compound & space group & method & result \\
\hline
Mg$_3$Ni$_2$PtIn$_3$ & P$\bar{6}$2m, #189 & r2SCAN & mean Bader atomic volume of magnesium 5.8 Å³; mean Bader atomic volume of nickel 19.2 Å³; mean Bader atomic volume of platinum 30.1 Å³; mean Bader atomic volume of indium 23.1 Å³ \\
MnRh$_4$Zn$_3$ & Pmmm, #47 & r2SCAN & mean Bader atomic volume of manganese 9.9 Å³; mean Bader atomic volume of rhodium 16.4 Å³; mean Bader atomic volume of zinc 10.5 Å³ \\
Sr$_2$LaGe$_6$ & P6/mmm, #191 & r2SCAN & mean Bader atomic volume of strontium 19.8 Å³; mean Bader atomic volume of lanthanum 24.3 Å³; mean Bader atomic volume of germanium 27.0 Å³ \\
RaCuS$_3$ & P2$_1$, #4 & r²SCAN+rVV10 & mean Bader atomic volume of radium 30.3 Å³; mean Bader atomic volume of copper 13.9 Å³; mean Bader atomic volume of sulfur 27.5 Å³ \\
FrZnBi & P$\bar{6}$m2, #187 & r²SCAN+rVV10 & mean Bader atomic volume of francium 46.3 Å³; mean Bader atomic volume of zinc 24.6 Å³; mean Bader atomic volume of bismuth 46.6 Å³ \\
MgZrIn$_2$ & P4/mmm, #123 & r2SCAN & mean Bader atomic volume of magnesium 6.8 Å³; mean Bader atomic volume of zirconium 20.1 Å³; mean Bader atomic volume of indium 29.5 Å³ \\
ordered Hf$_{2.5}$Ti$_{2.5}$Si$_3$ & Amm2, #38 & r2SCAN & mean Bader atomic volume of hafnium 16.3 Å³; mean Bader atomic volume of titanium 10.9 Å³; mean Bader atomic volume of silicon 21.8 Å³ \\
AgSe & C2/c, #15 & r2SCAN & mean Bader atomic volume of silver 19.8 Å³; mean Bader atomic volume of selenium 25.3 Å³ \\
AgSnSe$_2$ & R$\bar{3}$m, #166 & r2SCAN & mean Bader atomic volume of silver 19.1 Å³; mean Bader atomic volume of tin 20.3 Å³; mean Bader atomic volume of selenium 26.4 Å³ \\
TiMo$_3$Fe$_8$ & P3m1, #156 & r2SCAN & mean Bader atomic volume of titanium 10.1 Å³; mean Bader atomic volume of molybdenum 16.3 Å³; mean Bader atomic volume of iron 12.3 Å³ \\
KTlBaCl$_6$ & P$\bar{3}$1c, #163 & r²SCAN+rVV10 & mean Bader atomic volume of potassium 21.7 Å³; mean Bader atomic volume of thallium 17.6 Å³; mean Bader atomic volume of barium 28.6 Å³; mean Bader atomic volume of chlorine 35.8 Å³ \\
CaBi$_2$NpO$_8$ & Cmmm, #65 & r2SCAN & mean Bader atomic volume of calcium 12.1 Å³; mean Bader atomic volume of bismuth 15.8 Å³; mean Bader atomic volume of neptunium 14.3 Å³; mean Bader atomic volume of oxygen 15.3 Å³ \\
Y$_6$AgAl$_2$ & Immm, #71 & r2SCAN & mean Bader atomic volume of yttrium 23.2 Å³; mean Bader atomic volume of silver 43.4 Å³; mean Bader atomic volume of aluminum 34.2 Å³ \\
RaU(PO$_4$)$_2$ & C2/c, #15 & r²SCAN+U & mean Bader atomic volume of radium 27.3 Å³; mean Bader atomic volume of uranium 16.0 Å³; mean Bader atomic volume of phosphorus 2.7 Å³; mean Bader atomic volume of oxygen 14.4 Å³ \\
Cs$_3$Ba$_2$CeO$_6$ & C2/m, #12 & r2SCAN & mean Bader atomic volume of cesium 32.8 Å³; mean Bader atomic volume of barium 25.0 Å³; mean Bader atomic volume of cerium 16.2 Å³; mean Bader atomic volume of oxygen 16.9 Å³ \\
GeSbP & Pm, #6 & r²SCAN+rVV10 & mean Bader atomic volume of germanium 18.4 Å³; mean Bader atomic volume of antimony 32.5 Å³; mean Bader atomic volume of phosphorus 25.4 Å³ \\
C$_8$H$_{12}$MnN$_2$O$_4$S & Pmc2$_1$, #26 & r²SCAN+rVV10 & mean Bader atomic volume of nitrogen 12.6 Å³; mean Bader atomic volume of hydrogen 5.9 Å³; mean Bader atomic volume of manganese 10.4 Å³; mean Bader atomic volume of carbon 10.5 Å³; mean Bader atomic volume of oxygen 15.5 Å³; mean Bader atomic volume of sulfur 3.5 Å³ \\
PbCdMnCl$_6$ & P$\bar{3}$1c, #163 & r²SCAN+U+rVV10 & mean Bader atomic volume of lead 24.4 Å³; mean Bader atomic volume of cadmium 15.7 Å³; mean Bader atomic volume of manganese 11.2 Å³; mean Bader atomic volume of chlorine 30.4 Å³ \\
Rb$_3$Pb$_2$Br$_3$Cl$_4$ & Imm2, #44 & r²SCAN+rVV10 & mean Bader atomic volume of rubidium 31.2 Å³; mean Bader atomic volume of lead 24.2 Å³; mean Bader atomic volume of bromine 41.9 Å³; mean Bader atomic volume of chlorine 37.5 Å³ \\
Sr3Au4Al2 & C2/m & r2SCAN & mean Bader atomic volume of strontium 19.4 Å³; mean Bader atomic volume of gold 35.5 Å³; mean Bader atomic volume of aluminum 12.2 Å³ \\
LaMgGa$_3$ & Cmcm, #63 & r2SCAN & mean Bader atomic volume of lanthanum 23.6 Å³; mean Bader atomic volume of magnesium 8.3 Å³; mean Bader atomic volume of gallium 26.9 Å³ \\
MgCo$_4$P$_2$ & P4$_2$/mnm, #136 & r2SCAN & mean Bader atomic volume of magnesium 5.4 Å³; mean Bader atomic volume of cobalt 11.1 Å³; mean Bader atomic volume of phosphorus 16.1 Å³ \\
FePd$_6$In & P4/mmm, #123 & r2SCAN & mean Bader atomic volume of iron 10.8 Å³; mean Bader atomic volume of palladium 16.0 Å³; mean Bader atomic volume of indium 14.6 Å³ \\
LaNiIrSnP & P4/nmm, #129 & r2SCAN & mean Bader atomic volume of lanthanum 19.9 Å³; mean Bader atomic volume of nickel 15.1 Å³; mean Bader atomic volume of iridium 18.4 Å³; mean Bader atomic volume of tin 21.0 Å³; mean Bader atomic volume of phosphorus 15.3 Å³ \\